{"compound": "monoclinic I₄O₂Rb₂U", "space_group": "C2/m, #12", "method": "r2SCAN shifted to the HSE06 gap + spin-orbit coupling", "index of refraction at 35° to the a-axis for a wavelength of 589 nm": 1.83, "refractive index at 43° from [001] at a wavelength of 589 nm": 2.17, "nb(589 nm)": 2.25}
{"compound": "tetragonal Bi₄Hf₃Pt₄", "space_group": "I-42m, #121", "method": "r2SCAN shifted to the HSE06 gap + spin-orbit coupling", "ordinary refractive index at 589 nm": 4.79, "refractive index nc at 589 nm": 5.16}
{"compound": "monoclinic BaS₆Ta₂", "space_group": "C2/m, #12", "method": "r2SCAN+rVV10 shifted to the HSE06 gap", "refractive index at 589 nm nearly normal to the ab plane": 2.96, "index of refraction at 7° to the a-axis for a wavelength of 589 nm": 3.35, "nb(589 nm)": 3.48}
{"compound": "C10H16Cl4N6Pd", "space_group": "P-1", "method": "r2SCAN+rVV10 shifted to the HSE06 gap", "refractive index at 29° from [001] at a wavelength of 589 nm": 1.74, "index of refraction at 36° to the a-axis for a wavelength of 589 nm": 1.91, "n (λ = 589 nm, E at 48° to b)": 2.12}
{"compound": "hexagonal CsF₃Ni", "space_group": "P6₃/mmc, #194", "method": "r2SCAN+U shifted to the HSE06 gap", "ordinary refractive index at 589 nm": 1.53, "refractive index nc at 589 nm": 1.55, "experimental value": "refractive index 1.5102 (at 589 nm, greatest principal value)"}
{"compound": "PtGe3P2", "space_group": "P1", "method": "r2SCAN shifted to the HSE06 gap", "refractive index at 33° from [001] at a wavelength of 589 nm": 4.32, "index of refraction at 22° to the a-axis for a wavelength of 589 nm": 4.83, "n (λ = 589 nm, E at 20° to b)": 5.27}
{"compound": "monoclinic AsBa₆S₂Se₃", "space_group": "C2/m, #12", "method": "r2SCAN+rVV10 shifted to the HSE06 gap", "refractive index at 4° from [001] at a wavelength of 589 nm": 2.30, "nb(589 nm)": 2.47, "refractive index nearly perpendicular to (100) at a wavelength of 589 nm": 2.48}
{"compound": "tetragonal Na₅NiO₂S", "space_group": "P4/mmm, #123", "method": "r2SCAN shifted to the HSE06 gap", "ordinary refractive index at 589 nm": 1.83, "refractive index nc at 589 nm": 1.80}
{"compound": "C9H9N3O2", "space_group": "P-1", "method": "r2SCAN+rVV10 shifted to the HSE06 gap", "refractive index at 589 nm nearly normal to the ac plane": 1.57, "index of refraction at 20° to the a-axis for a wavelength of 589 nm": 2.09, "refractive index at 33° from [001] at a wavelength of 589 nm": 2.57}
{"compound": "tetragonal La₂O₅RaZn", "space_group": "I4/mcm, #140", "method": "r2SCAN shifted to the HSE06 gap", "ordinary refractive index at 589 nm": 2.09, "refractive index nc at 589 nm": 2.07}
{"compound": "monoclinic Cu₂MgSe₂", "space_group": "P2₁, #4", "method": "r2SCAN shifted to the HSE06 gap", "index of refraction at 33° to the a-axis for a wavelength of 589 nm": 2.58, "nb(589 nm)": 2.72, "refractive index at 37° from [001] at a wavelength of 589 nm": 2.90}
{"compound": "C18H15NO4", "space_group": "P-1", "method": "r2SCAN+rVV10 shifted to the HSE06 gap", "n (λ = 589 nm, E at 35° to b)": 1.54, "index of refraction at 39° to the a-axis for a wavelength of 589 nm": 2.11, "refractive index at 26° from [001] at a wavelength of 589 nm": 2.27}
{"compound": "tetragonal AuH₅Na₂", "space_group": "I4mm, #107", "method": "r2SCAN shifted to the HSE06 gap", "ordinary refractive index at 589 nm": 2.05, "refractive index nc at 589 nm": 2.31}
{"compound": "tetragonal HfO₄Ti", "space_group": "I-4m2, #119", "method": "r2SCAN shifted to the HSE06 gap", "ordinary refractive index at 589 nm": 2.21, "refractive index nc at 589 nm": 2.12, "experimental value": "HfO4Ti (orthorhombic, Pbcn): refractive index 2.08 (film, at 550 nm, as deposited, XPS Hf:Ti 0.48:0.52)"}
{"compound": "monoclinic LuO₈RbS₂", "space_group": "P2/c, #13", "method": "r2SCAN shifted to the HSE06 gap", "refractive index at 24° from [001] at a wavelength of 589 nm": 1.62, "nb(589 nm)": 1.65, "index of refraction at 18° to the a-axis for a wavelength of 589 nm": 1.66}
{"compound": "Ca2GaNbO6", "space_group": "P21/c", "method": "r2SCAN shifted to the HSE06 gap", "refractive index at 5° from [001] at a wavelength of 589 nm": 2.09, "nb(589 nm)": 2.10, "refractive index nearly perpendicular to (100) at a wavelength of 589 nm": 2.11}
{"compound": "monoclinic ClO₄ThV", "space_group": "C2/m, #12", "method": "r2SCAN shifted to the HSE06 gap", "nb(589 nm)": 1.95, "refractive index at 3° from [001] at a wavelength of 589 nm": 2.10, "refractive index nearly perpendicular to (100) at a wavelength of 589 nm": 2.13}
{"compound": "triclinic Rb₂SSe₂Ti", "space_group": "P-1, #2", "method": "r2SCAN+rVV10 shifted to the HSE06 gap", "index of refraction at 9° to the a-axis for a wavelength of 589 nm": 2.06, "n (λ = 589 nm, E at 34° to b)": 2.35, "refractive index at 30° from [001] at a wavelength of 589 nm": 2.41}
{"compound": "orthorhombic IrPSe", "space_group": "Pmn2₁, #31", "method": "r2SCAN shifted to the HSE06 gap", "refractive index for 589 nm light polarised parallel to the a-axis": 4.07, "nb(589 nm)": 4.45, "refractive index nc at 589 nm": 4.10}
{"compound": "trigonal BiBr₆KMg", "space_group": "P312, #149", "method": "r2SCAN shifted to the HSE06 gap + spin-orbit coupling", "ordinary refractive index at 589 nm": 2.15, "refractive index nc at 589 nm": 2.06}
{"compound": "rhombohedral Mn₃O₆W", "space_group": "R3, #146", "method": "r2SCAN+U shifted to the HSE06 gap", "ordinary refractive index at 589 nm": 2.39, "refractive index nc at 589 nm": 2.35}
{"compound": "BSeF", "space_group": "R3m", "method": "r2SCAN+rVV10 shifted to the HSE06 gap", "ordinary refractive index at 589 nm": 2.35, "refractive index nc at 589 nm": 1.80}
{"compound": "triclinic C₁₂H₁₆Cl₃Cu₃N₄", "space_group": "P-1, #2", "method": "r2SCAN+rVV10 shifted to the HSE06 gap", "index of refraction at 42° to the a-axis for a wavelength of 589 nm": 1.84, "n (λ = 589 nm, E at 24° to b)": 1.86, "refractive index at 36° from [001] at a wavelength of 589 nm": 2.36}
{"compound": "triclinic C₄H₂₀N₁₈O₂", "space_group": "P-1, #2", "method": "r2SCAN+rVV10 shifted to the HSE06 gap", "n (λ = 589 nm, E at 33° to b)": 1.48, "index of refraction at 28° to the a-axis for a wavelength of 589 nm": 1.76, "refractive index at 39° from [001] at a wavelength of 589 nm": 1.81}